{"compound": "methylated amorphous SiO2 (a model of SiOCH), with 2.8 Si-CH3 and 1.4 OH per nm², carrying the product of O-H* + MoF6 → O-MoF5* + HF", "system": "H2 adsorbed, 1.45 nm² cell", "method": "r2SCAN+rVV10", "remark": "one patch of a glass that a learned potential made; the slab may have a lower form", "shortest H–O distance between the molecule and the surface (H in the molecule, O in the surface) [Å]": 2.90, "total Bader charge of the adsorbed molecule [e]": 0.00}